| Compound | Symmetry | System | lab value | Theory | Remark | Result |
|---|---|---|---|---|---|---|
| GaHfNbO6 | I-4 | - | - | r²SCAN with the gap of HSE06, with independent particles | - | film's extinction coefficient k at 193 nm 1.14; film's refractive index n at 193 nm 2.27 |
| monoclinic La2Ti2O7 | - | temperature: 300 | - | hybrid DFT (HSE06) | - | lattice thermal conductivity in its best direction at 300 K by the Boltzmann equation in HSE06 2.32 W/(m K); mean lattice thermal conductivity with one isotope of each element at 300 K by the Boltzmann equation in HSE06 1.80 W/(m K); share of the heat-carrying phonons' scattering that is by four-phonon collisions at 300 K by the Boltzmann equation in HSE06 11.4 %; free path beyond which half of the heat is carried at 300 K by the Boltzmann equation in HSE06 7.9 nm; lattice thermal conductivity along a at 300 K by the Boltzmann equation in HSE06 2.32 W/(m K); lattice thermal conductivity along b at 300 K by the Boltzmann equation in HSE06 1.99 W/(m K) |
| CuCrO2 | R-3m | - | band gap = 3.2 eV | hybrid DFT (HSE06) | - | calculated band gap 3.27 eV |
| Gd3PSe3 | Pm-3m | - | - | DFT (r2SCAN) | - | volume 27.3 Å³/atom |
| BaZnPF | P4/nmm | - | - | hybrid DFT (HSE06) | - | magnetic moment 0.00 μB/atom |
| RbCuF3 | I4/mcm | - | - | hybrid DFT (HSE06) | - | calculated least direct gap 4.66 eV |
| ScZr4C4O | I4/m | spin-orbit: if heavy | - | phonons alone in r²SCAN, at 300 K | - | phonon-limited resistivity at 300 K 18.10 μΩ cm; mean free path of electrons at 300 K in r2SCAN, with any correction for spin-orbit coupling 12.9 nm |
| beta-V2O5 | P2_1/m | - | - | PBEsol, with HSE06's band energies | - | acoustic phonons' share of the holes' resistance, to the nearest 5% 5 %; momentum relaxation time of holes 6 fs; hole mobility from full matrix elements, along the best axis 4 cm²/(V s); size of the Seebeck coefficient with 10¹⁸ holes per cm³, by that model 660 μV/K; holes' density-of-states mass on HSE06's bands 5.24 mₑ; weighted hole mobility, the mobility times the density-of-states mass to the power 3/2 35 cm²/(V s) |
| Ta5Be12Bi28 | P3m1 | - | - | DFT (r2SCAN) | - | formation energy 0.01 eV/atom |
| AlV3O6F2 | Pmma | - | - | r²SCAN+U | - | bulk modulus 157 GPa |
| LiTl2FeF6 | Fm-3m | - | - | DFT (r2SCAN) | the magnetic order is undecided | magnetic moment 0.50 μB/atom |
| Sm2GeO5 | Pnma | - | - | DFT (r2SCAN) | - | volume 13.9 Å³/atom |
| CrMn5Al2Si10 | P2 | - | - | DFT (r2SCAN) | - | shear modulus 123 GPa; Young's modulus 300 GPa |
| Y2Cu3Zn8Al6 | R-3m | - | - | DFT (PBEsol) | - | formation energy -0.30 eV/atom |
| Zn2BeSe2Br2 | P-4m2 | - | - | DFT (r2SCAN) | - | electron effective mass 0.26 m_e |
| CdS2 | P6_3/mmc | - | - | hybrid DFT (HSE06) | - | calculated band gap 1.01 eV |